Calculated properties

Q: What does DFT-PBEsol give for pyrochlore Lu2Zr2O7 (Fd-3m)?
A: The E_f is -3.47 eV per atom.

Task: estimate the WC result for orthorhombic ZnRhY (Cmcm) (remark: doubtful: it includes the strain energy of another functional's geometry).
Answer: E_f -0.70 eV per atom

Q: What does DFT (LDA) give for AlGaO2Cl2 (Pmm2)?
A: The lowest zone-center optical phonon frequency (negative if imaginary) is 111.2 cm-1.

Task: estimate the DD-r2SCANH result for triclinic InRbBr₆ (P1).
Answer: calculated VBM–CBM gap 4.91 eV

Task: estimate the SCAN+rVV10 result for CoPdNi4 (P3m1) (+1.2% uniaxial strain along [11-20]).
Answer: total magnetic moment per atom 0.85 Bohr magnetons per atom

Q: What does DFT-HSE06 give for monoclinic MoW₂Nb₃ (P2/m) (remark: without LO-TO splitting)?
A: The highest optical phonon frequency at Γ is 246 cm-1.

Task: estimate the DFT-r2SCAN result for monoclinic HgCu₂GeS₂Te₂ (C2).
Answer: lowest zone-center optical phonon frequency (negative if imaginary) 38.76 cm-1

Q: What does PET-OMat-S (machine-learned potential) give for K4Na2PSb (P-6m2) (remark: without LO-TO splitting)?
A: The highest optical phonon frequency at Γ is 169 cm-1.

Task: estimate the GW (G₀W₀@r2SCAN) result for rhombohedral HgCs₄P₂ (R3̄m).
Answer: calculated VBM–CBM gap 1.59 eV

Q: What does AM05 give for orthorhombic Na₂RbP (Pmmn)?
A: The V/N is 30.0 Å3/atom.

Task: estimate the DFT-r2SCAN result for rhombohedral WY₆O₁₂ (R3̄) (-2.4% uniaxial strain along [0001]).
Answer: lowest zone-center optical phonon frequency (negative if imaginary) 112.4 cm-1

Task: estimate the optPBE-vdW result for trigonal Sn₃TiS₅Se₃ (P3m1) (remark: doubtful).
Answer: me* 0.67 m_0